Calculated properties

PBE gives CaNb2O6Sr (P4/mmm, no. 123) a DOS near E_F (about ±0.2 eV) of 0.238 states/eV per atom.